* Pd3MgSb2 (No. 12): r2SCAN average atomic basin volume of magnesium from Bader analysis 6.4 Å³, average atomic basin volume of palladium from Bader analysis 20.7 Å³, average atomic basin volume of antimony from Bader analysis 23.3 Å³
* Cu3Mn4Sc2C3 (No. 15): r2SCAN NN Mn–C separation 1.93 angstrom, NN Sc–C separation 2.26 angstrom, closest Cu–Cu contact distance 2.55 angstrom
* Na2ReCl6 (R-3): r2SCAN+rVV10 Re quadrupolar coupling constant C_Q (absolute value) 10.6 MHz, highest Re NQR frequency 2.82 MHz, principal EFG component V_zz at the Cl site 14.3 ×10²¹ V/m², EFG asymmetry (Cl) 0.02, Cl quadrupolar coupling constant C_Q (absolute value) 28.2 MHz, highest Cl NQR frequency 14.1 MHz
* Al4Au3Y2Si2 (No. 65): r2SCAN wavelength of the reflectance dip 480 nm, reflectance at the dip minimum 42 %
* BaBiO3 (barium bismuthate) (No. 12): r2SCAN Ba 5p electron count per atom (filled states) 5.9, occupied Ba 5p band centre relative to E_F -11.67 eV, Bi 6s electron count per atom (filled states) 1.3, occupied Bi 6s band centre relative to E_F -8.99 eV, Bi 6p electron count per atom (filled states) 1.3, occupied Bi 6p band centre relative to E_F -4.44 eV
* Sn3Au5Ca4 (No. 8): r2SCAN plasma energy 2.81 eV, root-mean-square Fermi velocity 4.31 ×10⁵ m/s, λ × ρ_0 34.1 ×10⁻¹⁶ Ω m², plasma frequency along the direction where it is lowest 1.59 eV, Drude plasma energy (maximum over directions) 3.84 eV, ρλ product along the best axis 18.0 ×10⁻¹⁶ Ω m²
* Rh5GeB2 (No. 71): r2SCAN abs. cross section per particle volume (small sphere in water, 400–700 nm) 14 μm²/μm³, abs. cross section per particle volume (small sphere in water, 700–1350 nm) 3.6 μm²/μm³
* TcNaCsBr6 (No. 163): r2SCAN+rVV10 in-plane (ab) hole effective mass 9.9 m0, m*_h,∥c 12 m0
* CuMoTi6 (No. 139): r2SCAN heat of formation -0.03 eV per atom
* K2AgPaSe4 (P2/m): r2SCAN+rVV10 calculated minimum direct band gap 0.78 eV, calculated E_g^SOC 0.50 eV
* KP (potassium monophosphide) (No. 19): r2SCAN+rVV10 elastic shear modulus 11.7 GPa, Young's modulus (Y) 30.0 GPa, Poisson's ratio 0.28, density 2.14 g/cm^3, bulk modulus (K) 22.8 GPa, universal anisotropy factor A_U 0.98
* Tl5AtCl4 (No. 12): r2SCAN+rVV10 principal EFG component V_zz at the At site -13.9 ×10²¹ V/m², EFG asymmetry (At) 0.47
* PbCs6Cl8 (No. 148): HSE06 calculated E_gap 5.45 eV
* BiIn5 (No. 12): r2SCAN NN In–Bi separation 3.08 angstrom, closest In–In contact distance 3.08 angstrom
* Ga4Co2Fe (No. 139): r2SCAN mean Bader charge on iron atoms -0.12 e, mean Bader charge on cobalt atoms -0.30 e, mean Bader charge on gallium atoms 0.18 e
* NaCdVO4 (Cmcm): r2SCAN conduction-band density-of-states effective mass 2.1 m0, effective density of states at the conduction band edge at room temperature 7.7e+19 cm⁻³, energy separation to the next conduction band 0.27 eV, hole effective mass m_p* 3.1 m0, hole DOS effective mass 2.9 m0, 300 K effective density of valence-band states N_V 1.2e+20 cm⁻³